DFT results

crystal	case	functional	remark	result
antipolar orthorhombic (Pbca) Hf₀.₅Zr₀.₅O₂ co-doped with 9.38 cat.% La and 9.38 cat.% P	0 GPa, Hf₁₃Zr₁₃La₃P₃O₆₄ quasirandom supercell, single configuration	HSE06 on r2SCAN+rVV10 geometries	not checked against measurements	computed bandgap (counting any defect levels) 5.14 eV
AbBcA BaCcB-stacked bilayer In₂S₃ (α-In₂Se₃ structure) with the tetrahedral sides facing outward	biaxial strain ε = +2%, site order: bottom to top, uppercase = anion	HSE06 on r2SCAN+rVV10 geometries	not checked against measurements	computed bandgap 1.66 eV
polar o-ZrO₂ with 6.25% of the cations replaced by Sn	0% biaxially strained (111) film, disorder represented by a single Zr₃₀Sn₂O₆₄ SQS, concerted polarization flip, polar and spacer layers exchanging roles	HSE06 on r2SCAN+rVV10 geometries	-	computed bandgap (at the transition state) 5.54 eV
antipolar orthorhombic (Pbca) Hf0.5Zr0.5O2 with La on 3.12% of the cation sites and P on 3.12% of the cation sites	stress-free, one quasi-random Hf15Zr15LaPO64 cell	HSE06 on r2SCAN+rVV10 geometries	not checked against measurements	computed bandgap (counting any defect levels) 5.29 eV
defective monoclinic HfO₂ (P21/c) containing non-charge-compensated O vacancies, 3.12% of O sites	in-plane lattice fixed to that of the (001)-oriented polar phase under +2% biaxial strain, own lowest-energy orientation, Hf₃₂O₆₂ supercell	HSE06 on r2SCAN+rVV10 geometries	not checked against measurements	computed bandgap (counting any defect levels) 1.99 eV
wurtzite ZnO with Al on 4.17% of the cation sites and compensating vacancies on 2.08% of the cation sites	stress-free, one quasi-random Zn45Al2O48 cell	LDA	the same calculation in HSE06 missed its lab check	computed bandgap (counting any defect levels) 0.62 eV
perovskite BaZrO3 with 2 interstitial H and 1 Ba vacancy in 8 formula units	lowest arrangement found, stress-free, space group Pmm2	HSE06 on r2SCAN+rVV10 geometries	not checked against measurements	computed bandgap 4.80 eV
ZrO₂:(Ca,Nb) in the polar Pca2₁ phase, on 6.25% and 12.5% of cation sites respectively	0 GPa, Zr₂₆Nb₄Ca₂O₆₄ quasirandom supercell, single configuration	HSE	not checked against measurements	computed bandgap (counting any defect levels) 4.73 eV
Gd-doped tetragonal (P42/nmc) HfO₂ with Gd on 6.25% of cation sites and compensating vacancies on 1.56% of O sites	epitaxially strained to the (111) plane of the polar phase at 0% biaxial strain, in its own lowest-energy orientation, single Hf₃₀Gd₂O₆₃ SQS	GGA-PBEsol	not checked against measurements; the tetragonal cell is distorted, and is tetragonal only on average; 4f levels left out	computed bandgap (counting any defect levels) 4.40 eV
wurtzite ZnO alloyed with Na and Y at 16.7% and 16.7% of the cation sites, respectively	cell relaxed to zero stress, single Zn₃₂Na₈Y₈O₄₈ SQS, lowest-energy polarization inversion path found with no imposed uniformity, 48 f.u.	HSE06 on r2SCAN+rVV10 geometries	-	computed bandgap (at the transition state) 2.76 eV
single SiTe sheet adopting the SnS crystal structure	energy-minimized from a polar starting model	HSE06 on r2SCAN+rVV10 geometries	not checked against measurements; another form is lower than the polar one	computed bandgap 0.63 eV
nonpolar orthorhombic Pbcn polymorph of HfO₂ at an In cation fraction of 6.25% and a compensating O-vacancy site fraction of 1.56%	epitaxially strained to the (001) plane of the polar phase at 0% biaxial strain, in its own lowest-energy orientation, single Hf₃₀In₂O₆₃ SQS	HSE06 on r2SCAN+rVV10 geometries	not checked against measurements	computed bandgap (counting any defect levels) 4.80 eV